Compound	Symmetry	System	Theory	Remark	Result
S₃SeZn₄	P4̄3m	interstitial As atom (Asᵢ), ordered alloy	HSE06 hybrid DFT	a lower state may be missing; this method missed its lab check on levels	zero-phonon line for electron capture in charge state +1 1.61 eV; relaxation energy for electron capture in charge state +1 1.76 eV
AlSb (aluminium antimonide)	-	Rh dopant on an Al site (Rh_Al)	r2SCAN+rVV10 with HSE06 band edges	-	zero-phonon line for hole capture in charge state -1 0.94 eV; structural relaxation energy after a defect of charge -1 captures a hole 0.14 eV; avg. phonon energy (h⁺ capture at q = -1) 24 meV; lower bound on the Huang–Rhys factor S for hole capture in charge state -1 5.7; classical hole capture barrier (q = -1) 1.19 eV; PL FWHM (300 K, hole capture, initial charge -1) 0.20 eV
ferroelectric orthorhombic zirconium oxide	-	interstitial Fe atom (Feᵢ)	HSE06 hybrid DFT	a lower state may be missing; this method missed its lab check on levels	zero-phonon line for hole capture in charge state +1 3.05 eV; structural relaxation energy after a defect of charge +1 captures a hole 0.99 eV; avg. phonon energy (h⁺ capture at q = +1) 63 meV; lower bound on the Huang–Rhys factor S for hole capture in charge state +1 15.7; classical hole capture barrier (q = +1) 1.07 eV; peak emission energy E_em for hole capture at charge +1 (if radiative) 2.06 eV
AlInP₂	P4̄m2	Co dopant on an Al site (Co_Al)	r2SCAN with HSE06 band edges	this method missed its lab check on levels	zero-phonon line for electron capture in charge state 0 1.74 eV; relaxation energy for electron capture in charge state 0 0.18 eV; average phonon energy for electron capture in charge state 0 34 meV; lower limit of the Huang-Rhys parameter for electron capture at q = 0 5.4; classical barrier for nonradiative electron capture in the 0 charge state 3.37 eV; luminescence band width at room temperature for capture of an electron by the defect with charge 0 0.24 eV
Al₇GaN₈	Cm	Gd dopant on a Ga site (Gd_Ga), ordered alloy	HSE06 hybrid DFT	-	zero-phonon line for electron capture in charge state +1 4.98 eV; relaxation energy for electron capture in charge state +1 0.75 eV; average phonon energy for electron capture in charge state +1 71 meV; lower limit of the Huang-Rhys parameter for electron capture at q = +1 10.5; classical barrier for nonradiative electron capture in the +1 charge state 6.00 eV; emission peak energy for radiative electron capture in charge state +1 4.24 eV
AlGa₃P₄	P4̄3m	vanadium dopant on a Ga site, ordered alloy	DD-RSH-CAM	this method missed its lab check on levels	zero-phonon line for hole capture in charge state -1 1.65 eV; structural relaxation energy after a defect of charge -1 captures a hole 0.22 eV; avg. phonon energy (h⁺ capture at q = -1) 35 meV; lower bound on the Huang–Rhys factor S for hole capture in charge state -1 6.4; classical hole capture barrier (q = -1) 2.28 eV; peak emission energy E_em for hole capture at charge -1 (if radiative) 1.43 eV
4H-SiC	P63mc	interstitial As	HSE06 hybrid DFT	a lower state may be missing; the guest may have taken a host atom's site; this method missed its lab check on levels	zero-phonon line for electron capture in charge state +2 2.05 eV; relaxation energy for electron capture in charge state +2 0.45 eV; average phonon energy for electron capture in charge state +2 118 meV; lower limit of the Huang-Rhys parameter for electron capture at q = +2 3.8; classical barrier for nonradiative electron capture in the +2 charge state 1.45 eV; emission peak energy for radiative electron capture in charge state +2 1.61 eV
Al₇N₈Sc	Cm	interstitial Mn atom (Mnᵢ), ordered alloy	r2SCAN with HSE06 band edges	a lower state may be missing	zero-phonon line for hole capture in charge state +1 3.02 eV; structural relaxation energy after a defect of charge +1 captures a hole 0.51 eV; avg. phonon energy (h⁺ capture at q = +1) 87 meV; lower bound on the Huang–Rhys factor S for hole capture in charge state +1 5.9; classical hole capture barrier (q = +1) 3.09 eV; PL FWHM (300 K, hole capture, initial charge +1) 0.51 eV
hexagonal molybdenum(IV) telluride	-	interstitial Ru atom (Ruᵢ)	r2SCAN+rVV10 with HSE06 band edges	a lower state may be missing; a charge may not be stable	zero-phonon line for electron capture in charge state +1 0.63 eV; relaxation energy for electron capture in charge state +1 0.09 eV; average phonon energy for electron capture in charge state +1 20 meV; lower limit of the Huang-Rhys parameter for electron capture at q = +1 4.6; classical barrier for nonradiative electron capture in the +1 charge state 0.78 eV; luminescence band width at room temperature for capture of an electron by the defect with charge +1 0.17 eV
MgSe₂Zn	P4̄m2	W dopant on a Mg site (W_Mg), ordered alloy	r2SCAN+rVV10 with HSE06 band edges	-	zero-phonon line for hole capture in charge state +1 1.55 eV; structural relaxation energy after a defect of charge +1 captures a hole 0.46 eV; avg. phonon energy (h⁺ capture at q = +1) 23 meV; lower bound on the Huang–Rhys factor S for hole capture in charge state +1 19.7; classical hole capture barrier (q = +1) 0.65 eV; PL FWHM (300 K, hole capture, initial charge +1) 0.37 eV
Al₈As₇Sb	F4̄3m	Br dopant on a Sb site (Br_Sb), ordered alloy	r2SCAN with HSE06 band edges	-	zero-phonon line for hole capture in charge state 0 1.29 eV; structural relaxation energy after a defect of charge 0 captures a hole 0.21 eV; avg. phonon energy (h⁺ capture at q = 0) 40 meV; classical hole capture barrier (q = 0) 1.38 eV; PL FWHM (300 K, hole capture, initial charge 0) 0.27 eV
B-niobia	C2/c	interstitial Fe atom (Feᵢ)	HSE06 hybrid DFT	a lower state may be missing; this method missed its lab check on levels	zero-phonon line for hole capture in charge state +2 2.60 eV; structural relaxation energy after a defect of charge +2 captures a hole 1.12 eV; avg. phonon energy (h⁺ capture at q = +2) 67 meV; lower bound on the Huang–Rhys factor S for hole capture in charge state +2 16.7; classical hole capture barrier (q = +2) 0.49 eV; peak emission energy E_em for hole capture at charge +2 (if radiative) 1.48 eV
MgSe₈Zn₇	F4̄3m	Sn dopant on a Mg site (Sn_Mg), ordered alloy	DD-RSH-CAM	-	zero-phonon line for hole capture in charge state +1 1.84 eV; structural relaxation energy after a defect of charge +1 captures a hole 0.56 eV; avg. phonon energy (h⁺ capture at q = +1) 23 meV; lower bound on the Huang–Rhys factor S for hole capture in charge state +1 24.2; classical hole capture barrier (q = +1) 0.74 eV; peak emission energy E_em for hole capture at charge +1 (if radiative) 1.28 eV
rhombohedral BaTiO3	R3m	Br on O's site	DD-RSH-CAM	this method missed its lab check on levels	zero-phonon line for hole capture in charge state 0 4.29 eV; structural relaxation energy after a defect of charge 0 captures a hole 1.33 eV; avg. phonon energy (h⁺ capture at q = 0) 75 meV; lower bound on the Huang–Rhys factor S for hole capture in charge state 0 17.7; classical hole capture barrier (q = 0) 1.64 eV; peak emission energy E_em for hole capture at charge 0 (if radiative) 2.96 eV
alpha-quartz GeO2	P3121	interstitial Pd	DD-RSH-CAM	a lower state may be missing; this method missed its lab check on levels	zero-phonon line for electron capture in charge state +2 5.28 eV; relaxation energy for electron capture in charge state +2 1.69 eV; average phonon energy for electron capture in charge state +2 55 meV; classical barrier for nonradiative electron capture in the +2 charge state 1.92 eV; emission peak energy for radiative electron capture in charge state +2 3.60 eV; luminescence band width at room temperature for capture of an electron by the defect with charge +2 0.81 eV
Al₃InP₄	P4̄3m	Sb dopant on an In site (Sb_In), ordered alloy	DD-RSH-CAM	-	zero-phonon line for hole capture in charge state +1 1.39 eV; structural relaxation energy after a defect of charge +1 captures a hole 0.24 eV; avg. phonon energy (h⁺ capture at q = +1) 42 meV; lower bound on the Huang–Rhys factor S for hole capture in charge state +1 5.7; classical hole capture barrier (q = +1) 1.36 eV; peak emission energy E_em for hole capture at charge +1 (if radiative) 1.15 eV
cubic dysprosium(III) oxide (Dy2O3)	Ia-3, cubic	Pd dopant on a Dy site, lattice site of multiplicity 8 and Wyckoff letter a, bonded to 6 O, bond lengths averaging 2.28 Å	r2SCAN with HSE06 band edges	-	zero-phonon line for electron capture in charge state 0 2.78 eV; relaxation energy for electron capture in charge state 0 1.31 eV; average phonon energy for electron capture in charge state 0 58 meV; lower limit of the Huang-Rhys parameter for electron capture at q = 0 22.5; classical barrier for nonradiative electron capture in the 0 charge state 0.41 eV; luminescence band width at room temperature for capture of an electron by the defect with charge 0 0.72 eV
Al₃GaP₄	P4̄3m	Bi dopant on a Ga site (Bi_Ga), ordered alloy	DD-RSH-CAM	-	zero-phonon line for hole capture in charge state 0 1.34 eV; structural relaxation energy after a defect of charge 0 captures a hole 0.15 eV; avg. phonon energy (h⁺ capture at q = 0) 45 meV; lower bound on the Huang–Rhys factor S for hole capture in charge state 0 3.2; classical hole capture barrier (q = 0) 2.46 eV; peak emission energy E_em for hole capture at charge 0 (if radiative) 1.20 eV
YAl3N4	Cm	Bi on Y's site, an ordered alloy	HSE06 hybrid DFT	-	zero-phonon line for electron capture in charge state +2 1.99 eV; relaxation energy for electron capture in charge state +2 0.76 eV; average phonon energy for electron capture in charge state +2 80 meV; lower limit of the Huang-Rhys parameter for electron capture at q = +2 9.5; classical barrier for nonradiative electron capture in the +2 charge state 0.49 eV; emission peak energy for radiative electron capture in charge state +2 1.23 eV
HfZrO4	Cmmm	Ag on Hf's site	DD-RSH-CAM	-	zero-phonon line for electron capture in charge state -2 3.42 eV; relaxation energy for electron capture in charge state -2 1.28 eV; average phonon energy for electron capture in charge state -2 72 meV; lower limit of the Huang-Rhys parameter for electron capture at q = -2 17.7; classical barrier for nonradiative electron capture in the -2 charge state 0.90 eV; emission peak energy for radiative electron capture in charge state -2 2.14 eV
zircon-type hafnium(IV) silicate	-	N dopant on an O site (N_O)	r2SCAN with HSE06 band edges	this method missed its lab check on levels	zero-phonon line for electron capture in charge state 0 4.63 eV; relaxation energy for electron capture in charge state 0 1.13 eV; average phonon energy for electron capture in charge state 0 70 meV; lower limit of the Huang-Rhys parameter for electron capture at q = 0 16.2; classical barrier for nonradiative electron capture in the 0 charge state 2.70 eV; luminescence band width at room temperature for capture of an electron by the defect with charge 0 0.71 eV
Al7BN8	Cm	Bi on B's site, an ordered alloy	r2SCAN with HSE06 band edges	-	zero-phonon line for electron capture in charge state +1 3.09 eV; relaxation energy for electron capture in charge state +1 0.66 eV; average phonon energy for electron capture in charge state +1 83 meV; lower limit of the Huang-Rhys parameter for electron capture at q = +1 7.9; classical barrier for nonradiative electron capture in the +1 charge state 2.25 eV; luminescence band width at room temperature for capture of an electron by the defect with charge +1 0.57 eV